First-principles data

r²SCAN gives Nb at the Zn position (Nb_Zn) in MgZn3Se4 (magnesium zinc selenide) in #215 (an ordered alloy) a distance from the Nb atom to its nearest neighbour, Se (charge +3) of 2.43 Å, a displacement of the Nb atom from the lattice site (charge +3) of 0.02 Å, a distance from the Nb atom to its nearest neighbour, Se (charge +2) of 2.49 Å, a displacement of the Nb atom from the lattice site (charge +2) of 0.02 Å, a distance from the Nb atom to its nearest neighbour, Se (charge +1) of 2.56 Å and a displacement of the Nb atom from the lattice site (charge +1) of 0.01 Å.